{"formula": "InGaZnO4 (amorphous)", "case": "Ga atom (bonded to 4 O; 3.87 Å from the defect) at an O vacancy (charge 0; the missing O was bonded to 1 In, 1 Ga and 2 Zn; nearest metals In at 1.7 Å, Zn at 1.9 Å, Zn at 2.1 Å, Ga at 2.6 Å and In at 3.3 Å)", "xc": "LAK on r2SCAN geometries", "remark": "such values missed their lab check; a learned potential made the glass", "⁷¹Ga quadrupolar coupling constant C_Q [MHz]": 24.6}